Computed values

Crystal; Symmetry; Theory; Result
Ta2Fe3Pt; P63/mmc; r²SCAN; "ħω_p 2.12 eV; rms band velocity at the Fermi level 1.58 ×10⁵ m/s; product of electrical resistivity ρ and carrier mean free path λ 18.8 ×10⁻¹⁶ Ω m²; lowest free-carrier plasma energy 1.91 eV; largest principal value of ωp 2.22 eV; product of resistivity and electron mean free path along the most favourable axis 17.2 ×10⁻¹⁶ Ω m²"
SrRhGa4Ge2; P4/mmm; r²SCAN; "ħω_p 4.28 eV; rms band velocity at the Fermi level 7.67 ×10⁵ m/s; product of electrical resistivity ρ and carrier mean free path λ 21.5 ×10⁻¹⁶ Ω m²; lowest free-carrier plasma energy 3.62 eV; largest principal value of ωp 4.57 eV; product of resistivity and electron mean free path along the most favourable axis 18.8 ×10⁻¹⁶ Ω m²"
PdRhY2; P4/mmm, tetragonal; r²SCAN; "ħω_p 5.57 eV; rms band velocity at the Fermi level 6.27 ×10⁵ m/s; product of electrical resistivity ρ and carrier mean free path λ 11.1 ×10⁻¹⁶ Ω m²; lowest free-carrier plasma energy 5.43 eV; largest principal value of ωp 5.84 eV; product of resistivity and electron mean free path along the most favourable axis 10.8 ×10⁻¹⁶ Ω m²"
Zn2Pd8Se; P4/mmm, tetragonal; r²SCAN; "ħω_p 4.07 eV; rms band velocity at the Fermi level 3.95 ×10⁵ m/s; product of electrical resistivity ρ and carrier mean free path λ 14.1 ×10⁻¹⁶ Ω m²; lowest free-carrier plasma energy 4.02 eV; largest principal value of ωp 4.10 eV; product of resistivity and electron mean free path along the most favourable axis 13.4 ×10⁻¹⁶ Ω m²"
AuPt2Fe; R-3m, rhombohedral; r²SCAN; "ħω_p 6.17 eV; rms band velocity at the Fermi level 6.21 ×10⁵ m/s; product of electrical resistivity ρ and carrier mean free path λ 8.71 ×10⁻¹⁶ Ω m²; lowest free-carrier plasma energy 3.25 eV; largest principal value of ωp 7.20 eV; product of resistivity and electron mean free path along the most favourable axis 6.68 ×10⁻¹⁶ Ω m²"
Zn2CaSi2; I4/mmm, tetragonal; r²SCAN; "ħω_p 4.04 eV; rms band velocity at the Fermi level 8.55 ×10⁵ m/s; product of electrical resistivity ρ and carrier mean free path λ 27.4 ×10⁻¹⁶ Ω m²; lowest free-carrier plasma energy 3.44 eV; largest principal value of ωp 4.31 eV; product of resistivity and electron mean free path along the most favourable axis 25.2 ×10⁻¹⁶ Ω m²"
Hf2ZrZn; P2/m; r²SCAN; "ħω_p 2.39 eV; rms band velocity at the Fermi level 2.79 ×10⁵ m/s; product of electrical resistivity ρ and carrier mean free path λ 26.2 ×10⁻¹⁶ Ω m²; lowest free-carrier plasma energy 1.76 eV; largest principal value of ωp 2.71 eV; product of resistivity and electron mean free path along the most favourable axis 21.2 ×10⁻¹⁶ Ω m²"
Sr3Zn8In3; Immm; r²SCAN; "ħω_p 4.26 eV; rms band velocity at the Fermi level 6.14 ×10⁵ m/s; product of electrical resistivity ρ and carrier mean free path λ 18.0 ×10⁻¹⁶ Ω m²; lowest free-carrier plasma energy 3.70 eV; largest principal value of ωp 5.07 eV; product of resistivity and electron mean free path along the most favourable axis 12.7 ×10⁻¹⁶ Ω m²"
Ca3Mg3InGa2; P-62m; r²SCAN; "ħω_p 3.91 eV; rms band velocity at the Fermi level 5.50 ×10⁵ m/s; product of electrical resistivity ρ and carrier mean free path λ 19.5 ×10⁻¹⁶ Ω m²; lowest free-carrier plasma energy 2.80 eV; largest principal value of ωp 5.50 eV; product of resistivity and electron mean free path along the most favourable axis 11.1 ×10⁻¹⁶ Ω m²"
CuSrSi2; P21/m, monoclinic; r²SCAN; "ħω_p 3.55 eV; rms band velocity at the Fermi level 6.06 ×10⁵ m/s; product of electrical resistivity ρ and carrier mean free path λ 25.4 ×10⁻¹⁶ Ω m²; lowest free-carrier plasma energy 2.29 eV; largest principal value of ωp 4.98 eV; product of resistivity and electron mean free path along the most favourable axis 13.7 ×10⁻¹⁶ Ω m²"
PdZrMgSc; P4mm, tetragonal; r²SCAN; "ħω_p 3.62 eV; rms band velocity at the Fermi level 3.22 ×10⁵ m/s; product of electrical resistivity ρ and carrier mean free path λ 13.9 ×10⁻¹⁶ Ω m²; lowest free-carrier plasma energy 3.51 eV; largest principal value of ωp 3.83 eV; product of resistivity and electron mean free path along the most favourable axis 12.4 ×10⁻¹⁶ Ω m²"
La6SrTe8; Fm-3m, cubic; r2SCAN+rVV10; "ħω_p 3.46 eV; rms band velocity at the Fermi level 6.79 ×10⁵ m/s; product of electrical resistivity ρ and carrier mean free path λ 28.7 ×10⁻¹⁶ Ω m²"